Simulation summary

Compound  Symmetry  Case  experiment  Functional  Remark  Result
Cs1 F6 K1 W1  P4/nmm, No. 129  -  -  PBEsol  doubtful  N(E) within ~0.4 eV of E_F 0.843 states/eV per atom
I1 N2 Sc1 V2  P-6m2, No. 187  -  -  optB88-vdW  -  net magnetization 0.2 Bohr magnetons per atom
lithium metastannate (Li2SnO3)  C2/c, No. 15  -  -  HSEsol  -  calculated lowest direct band-gap energy E_dir 4.127 eV
Mn1 Nb1 Ta1 V3  R3m, No. 160  -2% biaxial strain in the (0001) plane  -  WC  -  N(E) within ~0.2 eV of E_F 0.505 states/eV per atom
wurtzite aluminium antimonide  -  -  AlSb (zincblende, F-43m): bulk modulus = 58 GPa  r2SCAN+D3(BJ)  -  compression modulus 58 GPa
Ag1 Co1 F11 Ti2  C2/m, No. 12  -  -  r2SCAN  -  net magnetization 0.2 Bohr magnetons per atom
ordered Sn0.3Ge0.7  R3m, No. 160  +2.25% biaxial strain in the (0001) plane  -  PET-OMat-S (machine-learned potential)  -  volume 29 Å³ per atom
ordered Si0.5Sn0.5  P63mc, No. 186  -  -  GFN1-xTB (tight binding)  -  volume 27 Å³ per atom
ordered MoSe1.25S0.75  Cm, No. 8  -1% uniaxial strain along [010]  -  r2SCAN+D3(BJ)  -  longest Mo–X distance (X = first-shell neighbor) 2.532 Å; mean transverse strain ε_trans 0.246 %
awaruite (FeNi3)  -  +1.5% uniaxial strain along [001]  unstrained FeNi3 (Cu3Au type, Pm-3m): saturation moment per atom = 1.2 μB (0 K, ordered state)  WC  -  net magnetization 1.2 Bohr magnetons per atom
S1 Se1 W1  -  isolated sheet, -0.75% uniaxial strain along a shortest lattice vector  -  HSE06  doubtful: the step to a band edge, which was taken from another method's bands, may not hold here  electron affinity 3.0 eV
ordered Ag2Sb0.5As0.5  P4mm, No. 99  +3% uniaxial strain along [100], other dimensions held  -  PBEsol  -  calculated band gap 0.0 eV